Calculated properties

PbBiSbB$_{2}$O$_{7}$ (R3, rhombohedral) (in the BaBiSbB$_{2}$O$_{7}$ lattice) was studied in HSE06, where its computed smallest direct gap equals 3.813 eV and its hole mass (harmonic mean over directions) equals 0.654 m_e. V$_{2}$MnPd$_{9}$ (P4/mmm, tetragonal) (in the Nb$_{2}$MnPd$_{9}$ lattice) was studied in PBEsol, where its bulk modulus equals 158 GPa.